When Nb on Ti's site in rhombohedral BaTiO3 (R3m) is calculated with HSE06 (remark: less sure for a partly filled d or f shell; the host's gap is unsure; this method missed its lab check), the donor level (0/+1) above E_v is 3.45 eV and the donor level (0/+1) below E_c is 0.71 eV. We ran GGA-PBEsol on KTaO3 (Pm-3m) (cubic perovskite structure, in tension along [110], other stresses relaxed) (remark: past the first instability in r2SCAN) and found that its tensile stress (true) at 15% extension is 36.9 GPa, its tensile stress (true) at 17.5% extension is 41.7 GPa, its tensile stress (true) at 20% extension is 45.9 GPa, its tensile stress (true) at 22.5% extension is 49.5 GPa, its tensile stress (true) at 25% extension is 52.6 GPa and its tensile stress (true) at 27.5% extension is 55.0 GPa. We ran transition-state theory on RPBE with PBEsol's prefactor on an isolated Ni adatom at a close-packed step edge of Ta(110) (remark: the same calculation in r2SCAN+rVV10 missed its lab check on barriers; the prefactor is assumed, and may be tenfold off) and found that its exchange-mediated step-descent rate per path, 25 °C is 0.00092 s⁻¹, its exchange-mediated step-descent rate per path, 100 °C is 1.1 s⁻¹, its exchange-mediated step-descent rate per path, 250 °C is 3400 s⁻¹ and its exchange-mediated step-descent rate per path, 400 °C is 300000 s⁻¹. When CHCHNH adsorbed on Al-terminated Ni2Al3(10-11) is calculated with rev-vdW-DF2 (remark: this method missed its lab check), the formation energy (gas-phase references: CH4, NH3, H2) is 0.90 eV. We ran transition-state theory on rev-vdW-DF2//r²SCAN+rVV10 on the etch step (*Ge)SiH2Cl + HF(g) → *GeH + SiH2ClF(g) (HF breaking the last Si-Ge back bond) on Ge(111):H (1 H per top Ge) (1.25 nm² cell) (remark: r2SCAN+rVV10 missed its lab check on barriers) and found that its log10 of the rate of passage through the TS in s⁻¹ per free site from the gas-phase reactant at 1 Torr and 25 °C is -16.7, its log10 of the rate of passage through the TS in s⁻¹ per free site from the gas-phase reactant at 1 Torr and 250 °C is -8.4, its log10 of the rate of passage through the TS in s⁻¹ per free site from the gas-phase reactant at 1 Torr and 600 °C is -3.9, its log10 of the forward rate constant (s⁻¹) at 25 °C, starting from the adsorbed reactant is -10.9 and its log10 of the forward rate constant (s⁻¹) at 250 °C, starting from the adsorbed reactant is -1.3. When polar Pca2₁ ZrO2 with cation-site Sc and anion-site Cl fractions of 6.25% and 3.12% respectively (stress-free, one quasi-random Zr30Sc2O62Cl2 cell, lowest unconstrained path found for polarization reversal in 32 formula units) is calculated with LDA (remark: not checked against measurements), the ferroelectric switching barrier is 38.4 meV per formula unit. We ran r²SCAN on cubic SrTiO3 (Pm-3m) with W on 12.5% of the Ti sites (2.1×10²¹ cm⁻³) (periodic array of neutral dopants, at the undoped r2SCAN lattice, site symmetry m-3m) (remark: not checked against measurements) and found that its mean radius R_1 of the first coordination shell of W is 1.934 Å, its magnitude of the W off-centring from the lattice site is 0.00 Å and its average nearest-neighbor distance of the replaced atom in the undoped crystal is 1.953 Å. We ran r²SCAN on an In atom (bonded to 5 O; 3.18 Å from the defect) at an O vacancy holding two H (charge +2; as one H on metal and a hydroxyl; the missing O was bonded to 2 In and 1 Zn; nearest metals Zn at 1.9 Å, In at 2.0 Å, In at 2.0 Å, In at 3.2 Å and Zn at 3.9 Å) in amorphous InZnO_x (In/Zn = 1/2) (remark: such values missed their lab check, which had only other elements; a learned potential made the glass) and found that its quadrupole coupling constant C_Q of ¹¹⁵In is -186 MHz and its electric field gradient asymmetry parameter is 0.36. When the reaction In* + 3 F* + 2 iPrOH(g) → In vacancy + InF(OiPr)2(g) + 2 HF(g) at a top In atom (originally bonded to 6 F) on InF3(01-12) surface (1.17 nm² cell) is calculated with RPBE//r²SCAN+rVV10 (remark: r2SCAN+rVV10 missed its lab check on which materials etch), the overall reaction energy per atom removed is 4.01 eV. When As in an interstitial position (As_i) in 4H-SiC (P63mc) (4H polytype, neutral, 1 unpaired electron, 1e20 defects/cm³) is calculated with PBEsol (partly with r²SCAN force constants) + T-matrix and Boltzmann transport (remark: the same calculation in r2SCAN missed its lab check; leaves out scattering by the defect's spin or reorientation; from a small supercell, whose images affect the defect strongly; rough, as a distortion around the defect is nearly unstable), the avg. phonon-defect scattering rate (ΔIFC only, f = 2 THz) is 0.80 ns⁻¹, the avg. phonon-defect scattering rate (ΔIFC only, f = 3 THz) is 5.0 ns⁻¹, the avg. phonon-defect scattering rate (ΔIFC only, f = 4 THz) is 48 ns⁻¹, the avg. phonon-defect scattering rate (ΔIFC only, f = 6 THz) is 150 ns⁻¹, the avg. phonon-defect scattering rate (ΔIFC only, f = 8 THz) is 180 ns⁻¹ and the avg. phonon-defect scattering rate (ΔIFC only, f = 12 THz) is 110 ns⁻¹. When gaseous TeCl2 (name: tellurium dichloride) is calculated with binary-encounter-Bethe (BEB) theory on G0W0 levels//ωB97X-D3(BJ) (remark: not checked against measurements), the Maxwell-averaged electron ionisation rate coefficient ⟨σv⟩ at T_e = 2 eV is 5.3e-16 m³/s, the Maxwell-averaged electron ionisation rate coefficient ⟨σv⟩ at T_e = 3 eV is 3.7e-15 m³/s, the Maxwell-averaged electron ionisation rate coefficient ⟨σv⟩ at T_e = 5 eV is 2.1e-14 m³/s and the Maxwell-averaged electron ionisation rate coefficient ⟨σv⟩ at T_e = 10 eV is 9.9e-14 m³/s. When Mo at the Ti position (Mo_Ti) in rutile (TiO2) (charge -1, spin 3/2, about D2h symmetry, nucleus: Mo with 6 O at 2.05 to 2.06 Å, part of the defect and with the most spin) is calculated with HSE06 (remark: transition-metal guests' couplings missed their lab check; the orbital term is left out, and may be large), the ⁹⁵Mo Fermi contact coupling is 78.6 MHz and the anisotropic ⁹⁵Mo hyperfine constant b (A∥ = a + 2b) is 1.15 MHz. When an O atom (bonded to 2 Ga and 1 Zn; 2.88 Å from the defect) at an O vacancy holding one H (charge +1; as H on metal; the missing O was bonded to 1 Ga and 3 Zn; nearest metals Zn at 1.7 Å, Zn at 2.0 Å, Ga at 2.1 Å, Zn at 2.9 Å and Ga at 3.4 Å) in amorphous GaZnO_x (Ga/Zn = 1/1) is calculated with HSE06 on r²SCAN geometries (remark: such values missed their lab check; a learned potential made the glass), the electric quadrupole coupling constant C_Q of the O-17 nucleus is 5.48 MHz. When the reaction Co(iPr-amd)2* → Co(CH3CH(CH3)NC(CH2)NCH(CH3)CH3)(iPr-amd)* + H* on Si-terminated CoSi2(111) precovered with 4.0 CH3 per nm² (1.49 nm² cell, iPr-amd: N,N'-diisopropylacetamidinate) is calculated with optB88-vdW//rev-vdW-DF2 (remark: the same calculation in rev-vdW-DF2 missed its lab check on clean surfaces' barriers; the clean surface was searched harder than the layer; it binds differently on the clean surface), the transition-state energy relative to that on the clean surface, both referenced to the gas phase is 1.57 eV. We ran RPBE//rev-vdW-DF2 on the fragmentation of adsorbed CH3C(CH3)CH3 into adsorbed CH3C(CH2)CH3 and one hydrogen adatom on the Si-terminated (112) face of tetragonal WSi2 with silicon predeposited at an areal density of 14.5 atoms/nm² (1.24 nm² cell) (remark: the surface itself rearranges; an adsorbed state may be short-lived; the layer rearranges into a lower form than its reference; the search may have missed a lower arrangement of the layer) and found that its reverse activation barrier from the separately adsorbed products is 2.10 eV. When a pair made of Li in an interstitial position and N at the O position (Li_i–N_O) in O1 Zn1 (charge +1, spin 1/2, about Cs symmetry, nucleus: Zn with 3 O at 1.91 to 2.08 Å, 1 N at 1.96 Å and 1 Li at 2.38 Å, 1.96 Å from the atom with the most spin, mean of 2 alike) is calculated with PBEsol on HSE06 geometries (remark: the isotropic part lacks core polarization), the a_iso(⁶⁷Zn) is -18.7 MHz and the ⁶⁷Zn anisotropic hyperfine constant b (A∥ = a + 2b) is -1.97 MHz. We ran transition-state theory with Eckart tunneling on PW6B95-D3(BJ)//ωB97X-D3(BJ) (ωB97X-V for some structures) on the gas-phase ligand exchange WO(CH3)F3 + Al(CH3)3 → WO(CH3)2F2 + Al(CH3)2F (remark: not checked against measurements; overstated, as the saddle lies below the reactants) and found that its log10 rate constant (cm3 molecule-1 s-1, 100 °C, high-P limit) is -9.6, its log10 rate constant (cm3 molecule-1 s-1, 200 °C, high-P limit) is -10.2, its log10 rate constant (cm3 molecule-1 s-1, 300 °C, high-P limit) is -11.0 and its log10 rate constant (cm3 molecule-1 s-1, 400 °C, high-P limit) is -11.6. When P diffusing interstitially in Al3 Nb1 (I4/mmm) (at the highest saddle for diffusion within the (001) plane, P next to 5 Al and 2 Nb, host Al displaced off the lattice sites) is calculated with r²SCAN, the lower P vibrational frequency ħω normal to the jump path in a rigid host lattice is 28 meV and the upper local-mode energy ħω_⊥ of phosphorus transverse to the path (frozen host) is 59 meV. When a pair made of O at the P position and O at the P position (O_P–O_P) in In1 P1 (charge 0, atom: In with 2 O at 2.69 to 2.70 Å and 2 P at 2.74 Å, 2.7 Å from the defect) is calculated with HSE06 ΔSCF on r²SCAN geometries (remark: such values missed their lab check, which had only other elements; one k-point can split like atoms by about 0.3 eV), the In 3d XPS chemical shift relative to the defect-free host is -0.32 eV. When NH2 adsorbed on Mo(110) already carrying 1.8 CH2CHCHCH2 adsorbates per square nanometre (1.12 nm² cell) is calculated with rev-vdW-DF2 (remark: the layer has a lower arrangement that the search missed), the net adsorbate charge (Bader partitioning of the electron density) is -0.53 e, the adsorption-induced work function change is -0.18 eV and the highest unscaled harmonic adsorbate frequency ω_max is 3388 1/cm. We ran DD-PBE0 on HSE06 geometries on a pair made of an O vacancy and Ba at the Hf position (V_O–Ba_Hf) in monoclinic HfO2 (P21/c) (charge -3, spin 1/2, on the O site with 3 Hf at a mean 2.08 Å, about C1 symmetry, nucleus: Hf with 7 O at 2.05 to 2.24 Å, 3.49 Å from the atom with the most spin) (remark: hardly checked against measurements for such a metal; the orbital term is left out, and may be large; the isotropic part lacks core polarization) and found that its A_iso(¹⁷⁷Hf) is 12.3 MHz and its ¹⁷⁷Hf anisotropic hyperfine parameter b (A∥ = a + 2b) is 0.54 MHz. We ran r²SCAN on Ru (Fm-3m) (in shear on (111) along [-1-12], other stresses relaxed) (remark: past the first instability in r2SCAN) and found that its deformation energy (10.5% strain in shear) is 74.5 meV/atom, its deformation energy (14% strain in shear) is 134.0 meV/atom, its deformation energy (17.5% strain in shear) is 209.0 meV/atom, its deformation energy (21% strain in shear) is 296.5 meV/atom, its deformation energy (24.5% strain in shear) is 391.7 meV/atom and its deformation energy (26.2% strain in shear) is 440.1 meV/atom. We ran r²SCAN+rVV10 on C4F6 (hexafluorobutadiene) adsorbed on bare Al(111) (coverage 0.91 per nm², intact) (remark: at best metastable, as a reacted form is lower in r2SCAN+rVV10; some Bader basins are ill defined) and found that its Bader net charge on the adsorbed molecule or its fragments is -1.60 e. We ran HSE06 ΔSCF on an O atom (bonded to 2 Si at 1.63 to 1.64 Å with an angle of 140°; 4.7 Å from the defect's centre; 5.3 Å into the amorphous SiO2 from the interface) at an O vacancy (charge 0; 4.3 Å into the amorphous SiO2 from the interface) in a stack of GaN(1-100)–SiO2 interface structure (remark: atoms' shifts narrowly missed their lab check; one small model of the interface) and found that its O 1s XPS peak shift toward higher binding energy from the average position inside the amorphous SiO2 before the defect is introduced is -0.12 eV. When the reaction Zr(CF3COO)4* → Zr(CF3COO)4(g) at the added Zr atom (originally bonded to 6 F) on β-ZrF4(100) with one additional formula unit of ZrF4 (1.54 nm² cell) is calculated with ωB97M-V//r²SCAN+rVV10 (remark: not checked against measurements; a state may be metastable), the desorption energy of the etching product is 3.79 eV. We ran r²SCAN molecular dynamics on one impact of a neutral 8 eV He atom on adsorbate-free W(100) (incident along the normal, on a line that passes 1.29 Å from W at the top and 1.64 Å from W at the top, slab at 0 K, depths below the host's highest atom, negative above it) (remark: one trajectory, not a mean) and found that its kinetic energy (KE) of the substrate atoms at a simulation time of 0.7 fs is 0.00 eV, its kinetic energy (KE) of the substrate atoms at a simulation time of 4 fs is 0.00 eV, its kinetic energy (KE) of the substrate atoms at a simulation time of 7.4 fs is 0.00 eV, its kinetic energy (KE) of the substrate atoms at a simulation time of 10.9 fs is 0.00 eV, its kinetic energy (KE) of the substrate atoms at a simulation time of 14.9 fs is 0.02 eV and its kinetic energy (KE) of the substrate atoms at a simulation time of 20.6 fs is 0.22 eV. We ran rev-vdW-DF2 on the reaction Cu(Cp)* → Cu(cyclo[CCHCHCHCH])* + H* on Al/Cu-terminated θ-CuAl2(101) and found that its d(C–H) at the transition state for the bond being cleaved is 1.76 Å, its ν_imag of the transition state (magnitude, slab frozen) is 1067 1/cm, its net QTAIM charge on the adsorbate in the transition state is -1.75 e and its zero-point vibrational energy correction to the forward reaction barrier is -0.17 eV. We ran HSE06 on r²SCAN geometries on a Zn atom (bonded to 4 O; 2.57 Å from the defect) at interstitial H (charge -1; as a hydroxyl; nearest metals Zn at 2.3 Å, Zn at 2.4 Å, Zn at 2.6 Å, Zn at 2.7 Å and Ga at 3.0 Å) in amorphous Ga-Zn oxide (Ga:Zn = 1:2) (remark: such values missed their lab check; a learned potential made the glass; metals trap two of the electrons, and in HSE06 such forms are almost never as stable as charge +1; includes a lasting rearrangement of the glass; the sign means little, as η is near 1) and found that its ⁶⁷Zn quadrupolar coupling constant C_Q is -31.5 MHz. We ran optB88-vdW//rev-vdW-DF2 on adsorbed SiH3Cl on the silicon-terminated (111) surface of C54-phase TiSi2 already bearing 5.9 iodine adatoms per square nanometer (1.36 nm² cell) (remark: the same calculation in rev-vdW-DF2 missed its lab check on clean surfaces; the layer has a lower arrangement that the search missed) and found that its adsorption energy ΔE_ads (exothermic negative) is -0.44 eV. We ran r²SCAN-D4/SMD//B3LYP-D4 on the solution-phase reaction HF + Zr(OH)(OSiH3)3 → SiH3(OH) + ZrF(OH)(OSiH3)2 (solvent: water) (undissociated molecules at 1 mol/L in pure water, no explicit solvent) (remark: checked against only a few measurements; the continuum hydrates HF too weakly) and found that its Gibbs free energy of reaction at 25 °C is -37.4 kJ mol⁻¹. We ran rev-vdW-DF2 on the reaction Ni(CH2CHCH2)(Cp)* → Ni(cyclo[CCHCHCHCH])(CH2CHCH2)* + H* on Ni/Si-terminated NiSi(111) precovered with 1.9 (Cp) per nm² (1.54 nm² cell) (remark: this method missed its lab check on clean surfaces' barriers; the clean surface's cell may differ in width; it binds differently on the clean surface) and found that its transition-state energy relative to that on the clean surface, both referenced to the gas phase is 0.18 eV. We ran rev-vdW-DF2//r²SCAN+rVV10 on the etch step H2O2(g) → H2O (near the surface, with no covalent bond to it) + O (on the site's neighbour Si and a further Ge), with the surface's Si-Ge parted (the first reaction of H2O2 near the Si-Si back bond of (*Ge)(*GeH)(*Si)SiH) on Si0.5Ge0.5(100)-(2×1):H (one H per dimer atom) (near the site: one Si that starts bonded to Si at 2.36, Si at 2.36, Si at 2.39 and Ge at 2.41 Å, 1.22 nm² cell) (remark: r2SCAN+rVV10 missed its lab check on barriers; another bond may react more easily; one random arrangement of the alloy) and found that its E_a (from the adsorbed state) is 0.52 eV, its E_TS (relative to separated reactants) is 0.24 eV, its reverse barrier is 4.18 eV and its overall E_a (max. rise from any state to a later state) is 0.52 eV.